Calculated properties

Task: estimate the DFT (PBEsol) result for hexagonal close-packed Na.
Answer: mass per unit volume 1.075 g/cm^3
Experimentally, Na (P63/mmc) has a density of 1.009 g/cm³ (hcp, 5 K, X-ray).

Q: What does DFT (PBEsol) give for YCdPb [F4̄3m]?
A: The mass per unit volume is 8.113 g/cm^3, the ⟨dNN⟩ is 3.006 Å, the a is 6.942 Å and the ⟨dNN⟩ (Cd site, 8-fold coordination) is 3.006 Å.

Q: What does r2SCAN meta-GGA give for SrB₂ [P6/mmm]?
A: The mass per unit volume is 4.327 g/cm^3, the ⟨dNN⟩ is 2.248 Å, the a is 3.309 Å, the cell parameter along the c axis is 4.422 Å and the ⟨dNN⟩ (B site, 3-fold coordination) is 1.910 Å.

Q: What does r2SCAN meta-GGA give for GaScIn₂N₄ [I4̄m2]?
A: The mass per unit volume is 7.128 g/cm^3, the ⟨dNN⟩ is 2.179 Å, the a is 4.568 Å, the cell parameter along the c axis is 8.941 Å and the ⟨dNN⟩ (Ga site, 6-fold coordination) is 2.218 Å.

Task: estimate the r2SCAN meta-GGA result for MoVC2 [R3m].
Answer: mass per unit volume 5.903 g/cm^3, ⟨dNN⟩ 1.967 Å, a 3.228 Å, cell parameter along the c axis 15.98 Å and ⟨dNN⟩ (V site, 4-fold coordination) 1.953 Å

Q: What does DFT (PBEsol) give for Rb [I4/mmm]?
A: The mass per unit volume is 1.647 g/cm^3, the ⟨dNN⟩ is 4.821 Å, the a is 5.641 Å, the cell parameter along the c axis is 5.417 Å and the shortest interatomic distance involving Rb is 4.821 Å.
In experiments on Rb (Im-3m), the density is 1.52 g/cm³ (293 K).

Task: estimate the DFT (PBEsol) result for Zn₄SeO₃ [P4̄3m].
Answer: mass per unit volume 5.748 g/cm^3, ⟨dNN⟩ 2.060 Å, a 4.823 Å, mean nearest-neighbour (NN) distance of selenium for a coordination number of 4 2.323 Å and mean nearest-neighbour (NN) distance of oxygen for a coordination number of 4 2.023 Å

Q: What does DFT (PBEsol) give for rock-salt ScAs [Fm3̄m] ((001) in-plane biaxial strain of +2.4%)?
A: The mass per unit volume is 4.828 g/cm^3, the ⟨dNN⟩ is 2.687 Å, the shortest center-to-vertex distance in the As coordination polyhedron is 2.687 Å, the longest center-to-vertex distance in the As coordination polyhedron is 2.770 Å and the lattice strain perpendicular to the (001) planes is -0.693 %.

Task: estimate the DFT (PBEsol) result for ordered Si₀.₂₅Ge₀.₇₅O₂ [Immm].
Answer: mass per unit volume 5.736 g/cm^3, ⟨dNN⟩ 1.831 Å, a 5.674 Å, lattice parameter b 6.167 Å, cell parameter along the c axis 6.188 Å and mean nearest-neighbour (NN) distance of germanium for a coordination number of 6 1.888 Å

Task: estimate the DFT (PBEsol) result for B2 ZrRu [Pm3̄m] ((001) in-plane biaxial strain of +1.5%).
Answer: mass per unit volume 9.281 g/cm^3, ⟨dNN⟩ 2.817 Å, shortest center-to-vertex distance in the Zr coordination polyhedron 2.817 Å, longest center-to-vertex distance in the Zr coordination polyhedron 2.817 Å and lattice strain perpendicular to the (001) planes -1.064 %

Task: estimate the DFT (PBEsol) result for Si₃HfCN₃ [P4mm].
Answer: mass per unit volume 7.011 g/cm^3, ⟨dNN⟩ 1.913 Å, a 2.828 Å, cell parameter along the c axis 9.380 Å and ⟨dNN⟩ (Si site, 6-fold coordination) 2.068 Å

Task: estimate the DFT (PBEsol) result for Au [Im-3m].
Answer: mass per unit volume 19.20 g/cm^3 and mean nearest-neighbour (NN) distance of gold for a coordination number of 8 2.807 Å
In experiments on Au (native gold, Fm-3m), the density is 19.3 g/cm³.